First-principles data

Crystal & Symmetry & System & Functional & Remark & Result & measured \\
\hline
MgZnSn & P6$_{3}$/mmc & - & DFT (PBEsol) & - & E$_{f}$ -0.06 eV atom⁻¹ & - \\
PdNiSi & P4/nmm & - & DFT (PBEsol) & - & average volume per atom 12.4 Å³ per atom & - \\
Ge$_{2}$Si$_{3}$C$_{2}$ & R3m & pressure: 4.5 GPa & N12 & - & theoretical band gap E$_{g}$ 0.00 eV & - \\
NaAg$_{3}$HfTe$_{4}$ & P-43m & - & AM05 & - & theoretical band gap E$_{g}$ 1.65 eV & - \\
Mg$_{4}$Sn$_{3}$GeAs$_{8}$ & P1 & under uniaxial strain of -1% in the [001] direction & DFT (PBEsol) & - & average volume per atom 26.7 Å³ per atom & - \\
RbLiCrO$_{4}$ & P6$_{3}$ & - & r2SCAN meta-GGA & - & C$_{33}$ 68.59 GPa; C$_{44}$ 20.97 GPa; ν$_{VRH}$ 0.285; polycrystalline P-wave velocity 4.242 km s⁻¹; polycrystalline transverse sound velocity 2.325 km s⁻¹; Θ$_{D}$ (elastic) 304.1 K & - \\
rock salt strontium oxide & Fm-3m & - & HSE06 hybrid DFT & - & average electron effective mass 0.50 m_e & electron mass = 0.77 m_e (polaron, Hall mobility) \\
KAgO2 & Cmcm & - & CAM-B3LYP & - & theoretical band gap E$_{g}$ 5.85 eV & - \\
C$_{5}$H$_{4}$N$_{2}$O$_{3}$S$_{2}$ & P-1 & pressure: 2 GPa & HISS & - & theoretical min. direct gap 3.612 eV; directionally averaged hole effective mass (harmonic mean) 1.562 m_e & - \\
BaAgAl$_{6}$ & P4/mmm & - & WC & - & average DOS within approximately ±0.2 eV of the Fermi level 0.287 states/eV per atom & - \\
Mn2RuAuSb2 & P-4m2 & +3% uniaxial strain along [110], other dimensions held & rMS-RPBEl & - & average DOS within approximately ±0.2 eV of the Fermi level 0.600 states/eV per atom; spin polarisation in the vicinity of the Fermi level 12.46 %; largest single-site spin moment (m$_{max}$) 4.027 μ_B; energy difference ΔE with respect to the unstrained lattice 6.764 meV atom⁻¹; uniaxial stress (tension positive) 3.457 GPa & - \\
ScMnGe & P4/nmm & - & DFT-LDA & without LO-TO splitting & maximum zone-center phonon frequency (no LO-TO splitting) 296 1/cm & - \\
Mo$_{2}$VTe$_{4}$ & P-1 & - & PET-OMat-S (machine-learned potential) & - & bulk modulus 45 GPa & - \\
PdNi$_{5}$Te$_{6}$Se$_{2}$ & R3m & biaxially strained by +2% in the (0001) plane, cell otherwise fixed & GAM & - & average DOS within approximately ±0.4 eV of the Fermi level 0.667 states/eV per atom & - \\
AgCu$_{4}$NiBi$_{2}$ & Pm & - & r2SCAN meta-GGA & - & E$_{f}$ 0.19 eV atom⁻¹ & - \\
SnSi$_{2}$O$_{6}$ & C222 & ordered P2 structure with 67% unlike-atom pairs & DFT-LDA & doubtful: it includes the strain energy of another functional's geometry & energy relative to the C222 ordering with 67% unlike pairs 18.91 meV atom⁻¹ & - \\
Cu3SbS4 & P-43m & -2% biaxial strain in the (110) plane & DFT (PBEsol) & - & average DOS within approximately ±0.2 eV of the Fermi level 0.498 states/eV per atom; energy difference ΔE with respect to the unstrained lattice 2.890 meV atom⁻¹; ⟨σ$_{∥}$⟩ (tension positive) -1.142 GPa & - \\
Co$_{2}$Pt$_{7}$ & P-31m & - & MACE-MPA-0 (machine-learned potential) & - & C$_{44}$ 69.57 GPa; ν$_{VRH}$ 0.358; polycrystalline P-wave velocity 4.418 km s⁻¹; polycrystalline transverse sound velocity 2.076 km s⁻¹; Θ$_{D}$ (elastic) 283.0 K & - \\
GeSi$_{7}$C$_{2}$ & Imm2 & - & HSE12s & - & average volume per atom 15.6 Å³ per atom & - \\
In3GaSe4 & R3m & +1% biaxial strain in the (0001) plane & PET-MAD-S 1.6+D3(BJ) (machine-learned potential) & - & energy difference ΔE with respect to the unstrained lattice 1.448 meV atom⁻¹; ⟨σ$_{∥}$⟩ (tension positive) 0.844 GPa & - \\
Al$_{2}$Ga$_{2}$S$_{5}$Se & C2 & (001) biaxial strain, ε = +0.75% & HSE06 hybrid DFT & - & theoretical min. direct gap 2.286 eV; directionally averaged hole effective mass (harmonic mean) 0.628 m_e; energy difference ΔE with respect to the unstrained lattice 1.446 meV atom⁻¹; ⟨σ$_{∥}$⟩ (tension positive) 1.582 GPa & - \\
NbW2Mo8 & C2/m & -2.4% biaxial strain in the (010) plane & DFT (PBEsol) & - & average volume per atom 15.1 Å³ per atom & - \\
PtRu$_{5}$Al$_{6}$ & Cmmm & - & MACE-MPA-0 (machine-learned potential) & - & average volume per atom 13.7 Å³ per atom & - \\
Ba4RhAu & C2/m & - & MACE-MPA-0 (machine-learned potential) & - & bulk modulus 11 GPa & - \\